harmonic transition-state theory on r2SCAN+rVV10//rev-vdW-DF2 run on splitting of surface-bound Si2H6 into 2 surface-bound SiH3 fragments on molybdenum(321) with a pre-existing silicon coverage of 5.4 atoms per nm², surface cell area 1.11 nm² (remark: the same calculation in rev-vdW-DF2 missed its lab check on clean surfaces' barriers; an adsorbate has partly split; it may split as it lands; the barrier may be far too high, as the top wasn't joined to the reactant; no saddle, as the path falls straight to the products; further bonds break past the saddle) finished: log10 of the forward rate constant in s⁻¹ (200 °C) = 2.9, log10 of the forward rate constant in s⁻¹ (300 °C) = 4.6, log10 of the forward rate constant in s⁻¹ (400 °C) = 5.7
GGA-PBEsol run on hexagonal GeO2, diffusion of interstitial Co, path: the lowest for long-range travel along one line, charge +2 (remark: a rival form or path lies close; the supercell may bias an open shell's anisotropy; not checked against measurements) finished: slope of the migration barrier with tensile biaxial strain in the (001) plane = -8 meV/%, slope of the migration barrier with tensile strain under uniaxial stress along [100] (minimum over orientations) = -20 meV/%, slope of the migration barrier with tensile strain under uniaxial stress along [100] (maximum over orientations) = 31 meV/%
r²SCAN run on In-Ga-O in the amorphous phase (In:Ga at. ratio 3:1), Ga atom (bonded to 4 O; 3.47 Å from the defect) at interstitial H (charge +1; as a hydroxyl; nearest metals In at 2.5 Å, In at 2.7 Å, In at 2.9 Å, In at 3.2 Å and In at 3.3 Å) (remark: such values missed their lab check; a learned potential made the glass) finished: quadrupole coupling C_Q of ⁷¹Ga = -9.8 MHz, field-gradient asymmetry η = 0.48
r2SCAN+rVV10//rev-vdW-DF2 run on CH3 adsorbed on the Co/Si-terminated (100) surface of CoSi precovered with 3.2 Me-amd per nm², 1.56 nm² cell, Me-amd: N,N'-dimethylacetamidinate (remark: the same calculation in rev-vdW-DF2 missed its lab check on clean surfaces; the layer has a lower arrangement that the search missed; the slab's lower magnetic state isn't used) finished: adsorption energy (negative if bound) = -2.07 eV
LAK on r2SCAN geometries run on amorphous In-Ga oxide (In:Ga = 2:1), O atom (bonded to 3 In and 1 Ga; 3.58 Å from the defect) at interstitial H (charge +1; as a hydroxyl; nearest metals Ga at 2.2 Å, Ga at 2.5 Å, In at 2.7 Å, In at 2.8 Å and Ga at 2.8 Å) (remark: such values missed their lab check; a learned potential made the glass) finished: quadrupole coupling C_Q of ¹⁷O = -3.57 MHz
PBEsol (partly with r2SCAN force constants) + T-matrix run on GaN, point defect Cl_N, q = +2 (remark: not checked against measurements; the defect's scattering is probably a little low; a charged defect's resonance can depend on the cell's size) finished: lowest resonant phonon-scattering frequency (sharp or broad, from the scattering phase shifts) = 3.2 THz
ωB97M-V/SMD//B3LYP-D4 with no outer waters and a literature proton hydration energy run on [Ce(C4H4O6)(H2O)6]²⁺ = [Ce(C4H4O6)(OH)(H2O)4]⁺ + H2O + H⁺ (aqueous), ligand, in any protonation state: L-tartrate (remark: this method missed its lab check; the method's mean absolute error on like measurements is 4.1 log units) finished: pKa at 25 °C = -3.7, standard Gibbs energy of reaction at 25 °C = -21.3 kJ/mol
HSE run on InGaZnO4 [P2/m], W on Ga's site, Ga and Zn ordered in rows, charge +1, spin 1, about Cs symmetry, nucleus: In with 6 O at 2.14 to 2.23 Å, 3.69 Å from the atom with the most spin, mean of 2 alike (remark: the isotropic part lacks core polarization) finished: isotropic ¹¹⁵In hyperfine coupling a = 76.0 MHz, axial ¹¹⁵In hyperfine coupling b (A∥ = a + 2b) = 1.98 MHz
transition-state theory on r2SCAN+rVV10 run on hydroxylated α-cristobalite SiO2(101) with 4.9 single silanols per nm², reaction O-Co(iPr-amd)* + HCOOH → O-Co(O2CH)* + HiPr-amd (co-reactant's ligand exchange; following O-H* + Co(iPr-amd)2 → O-Co(iPr-amd)* + HiPr-amd; the grafted Co is bonded to one O and one OH of the surface; iPr-amd = N,N'-diisopropylacetamidinato), 1.63 nm² surface cell (remark: this method missed its lab check on barriers; a lower path may exist; the products lie above the transition state; the reference surface isn't in its lowest form; the reference surface relaxed to a lower form) finished: log10 of the rate constant of crossing the barrier in s⁻¹ (from the adsorbed state, 100 °C) = 10.8, log10 of the rate constant of crossing the barrier in s⁻¹ (from the adsorbed state, 200 °C) = 11.3, log10 of the rate constant of crossing the barrier in s⁻¹ (from the adsorbed state, 300 °C) = 11.6, log10 of the rate constant of crossing the barrier in s⁻¹ (from the adsorbed state, 400 °C) = 11.8
DD-PBE0 on HSE06 geometries run on 3C-SiC, point defect Be_Si, 3C polytype, charge -1, spin 1/2, about C3v symmetry, nucleus: Si with 4 C at 1.88 to 1.89 Å, 4.64 Å from the atom with the most spin, mean of 3 alike finished: net spin on the atom (in its Voronoi cell) = 0.005 electrons
r2SCAN+rVV10 run on bixbyite-type Y2O3(111) prefluorinated with 3.1 F/nm² in bridge sites, after uptake of 2.1 HF/nm², removal of one surface atom as H2O(g), 1.94 nm² surface cell (remark: not checked against measurements; an upper bound) finished: removal energy (at the easiest site found, with any ligands taken from the surface) = 1.79 eV
r2SCAN ΔSCF on r2SCAN+rVV10 geometries run on bare Cu(100) surface, N atom (bonded to 2 C and Hf, and to Cu of the surface; one of 3 alike) of intact adsorbed HfCp(NMe2)3, adsorbed at a surface density of 0.99 × 10¹⁴ per cm² (remark: not checked against measurements) finished: core-level N 1s binding-energy shift (relative to N bonded to 2 C and Hf in gaseous HfCp(NMe2)3, a mean over 3 such atoms, after adding the adsorbate-free surface's work function) = 0.49 eV, initial-state part of the N 1s shift (relative to N bonded to 2 C and Hf in gaseous HfCp(NMe2)3, a mean over 3 such atoms, after adding the adsorbate-free surface's work function) = 2.62 eV, final-state (screening) part of the N 1s shift (relative to N bonded to 2 C and Hf in gaseous HfCp(NMe2)3, a mean over 3 such atoms, after adding the adsorbate-free surface's work function) = -2.13 eV
PBEsol ΔSCF on r2SCAN geometries run on cubic Sc2O3, (Al_Sc–Zr_Sc) defect complex, charge +1, on the Sc site with 6 O at 2.12 Å and the Sc site with 6 O at 2.08 to 2.16 Å, atom: Zr with 6 O at 2.06 to 2.16 Å, part of the defect (remark: such values missed their lab check, which had only other elements) finished: core-level Zr 3d binding-energy shift (relative to Zr on Sc's site at charge +1) = -0.01 eV
RPBE on rescaled r2SCAN geometries run on VSi2 [P6_222], diffusion of interstitial S, via a kick-out step in which S replaces a lattice Si atom (remark: not checked against measurements; an unconverged hop may be higher; reaching this path from the most stable site may cost more) finished: migration barrier for diffusion in three dimensions (without zero-point energy) = 0.60 eV, migration barrier for diffusion in three dimensions (with zero-point energy from r2SCAN) = 0.59 eV
r2SCAN on HSE06 geometries run on hafnon (HfSiO4), (Al_Si–Si_Hf) defect complex, charge 0, spin 1/2, about C1 symmetry, nucleus: Al with 4 O at 1.73 to 1.87 Å, part of the defect, 1.87 Å from the atom with the most spin (remark: a lower, rearranged state exists) finished: net spin on the atom (in its Voronoi cell) = -0.002 electrons
HSE06 on r2SCAN+rVV10 geometries run on ferroelectric orthorhombic ZrO2 (space group Pca21) with 3.12% of the anion sites occupied by Se, homogeneous switching via polar/spacer layer exchange, stress-free Zr32O62Se2 cell (remark: not checked against measurements) finished: switching barrier = 72.9 meV per formula unit
r²SCAN run on Si, (C_Si–Pt_Si) defect complex, total magnetic moment 0 μB for q = 0 and 1 μB for q = -1 (remark: this method missed its lab check) finished: transition level above valence band (0/-1) = 0.73 eV, transition level below conduction band (0/-1) = 0.05 eV
HSE06 on r2SCAN geometries run on amorphous In-Ga-Zn oxide (In:Ga:Zn = 1:3:2), O atom (bonded to 1 In, 1 Ga and 2 Zn; 3.27 Å from the defect) at an O vacancy holding two H (charge 0; as two H on metals; the missing O was bonded to 1 Ga and 3 Zn; nearest metals Zn at 1.7 Å, Zn at 2.0 Å, Ga at 2.3 Å, Zn at 2.9 Å and Ga at 3.2 Å) (remark: such values missed their lab check; a learned potential made the glass) finished: quadrupole coupling C_Q of ¹⁷O = 3.18 MHz
RPBE//r2SCAN+rVV10 run on α-AlF3(01-12) at its sixfold site, reaction Al(acnac)3* → Al vacancy + Al(acnac)3(g) (acnac = 4-iminopent-2-en-2-olate) at a top Al atom (originally bonded to 6 F), 1.92 nm² cell (remark: not checked against measurements; a state may be metastable; crowded by its periodic images) finished: desorption energy of the etch product = -0.80 eV
LAK on r2SCAN geometries run on Ga-Zn-O in the amorphous phase (Ga:Zn at. ratio 2:1), Ga atom (bonded to 4 O; 3.49 Å from the defect) at interstitial H (charge -1; as a hydroxyl; nearest metals Ga at 2.3 Å, Zn at 2.5 Å, Ga at 2.7 Å, Zn at 2.8 Å and Ga at 2.9 Å) (remark: such values missed their lab check; a learned potential made the glass; metals trap two of the electrons) finished: quadrupole coupling C_Q of ⁷¹Ga = -14.4 MHz
rev-vdW-DF2//r2SCAN+rVV10 run on otherwise clean Si(001)-2×1 with a top layer of Ge, reaction BCl* → B* + Cl* (decomposition of an adsorbed fragment; the group's Cl moves to a surface Ge atom that is two bonds from its site) bridging the two atoms of one dimer (Ge and Ge), 2.36 nm² supercell (remark: r2SCAN+rVV10 missed its lab check on barriers; a state with two lone dangling bonds may have a lower, spin-polarized form; the reference surface isn't in its lowest form) finished: activation barrier = 1.37 eV, reverse barrier = 0.42 eV
LAK on r2SCAN geometries run on In-Zn-O in the amorphous phase (In:Zn at. ratio 2:1), O atom (bonded to 3 In; 3.58 Å from the defect) at an O vacancy (charge 0; the missing O was bonded to 4 In; nearest metals In at 1.7 Å, In at 2.4 Å, In at 2.5 Å, In at 2.8 Å and Zn at 3.7 Å) (remark: such values missed their lab check; a learned potential made the glass; includes a lasting rearrangement of the glass) finished: quadrupole coupling C_Q of ¹⁷O = 5.64 MHz
r²SCAN run on amorphous indium gallium zinc oxide with an atomic ratio of In:Ga:Zn = 2:1:2, O atom (bonded to 1 In and 3 Zn; 3.51 Å from the defect) at interstitial H (charge -1; as a hydroxyl; nearest metals Zn at 2.4 Å, Zn at 2.5 Å, In at 2.7 Å, In at 2.9 Å and In at 3.0 Å) (remark: such values missed their lab check; a learned potential made the glass; it may ionize in a larger cell; metals trap two of the electrons, and in HSE06 such forms are almost never as stable as charge +1; includes a lasting rearrangement of the glass) finished: quadrupole coupling C_Q of ¹⁷O = 2.82 MHz, field-gradient asymmetry η = 0.63
r2SCAN on HSE06 geometries run on monoclinic HfO2 [P2_1/c], point defect Te_O, charge +1, spin 1/2, on the O site with 3 Hf at a mean 2.08 Å, about C1 symmetry, nucleus: Te with 2 O at 2.43 to 2.63 Å and 4 Hf at 2.58 to 2.93 Å, part of the defect and with the most spin (remark: this charge is never the stable one; the isotropic part lacks core polarization; in a test radical the isotropic part was over 25% off the all-electron value) finished: isotropic ¹²⁵Te hyperfine coupling a = 19.8 MHz, axial ¹²⁵Te hyperfine coupling b (A∥ = a + 2b) = -715 MHz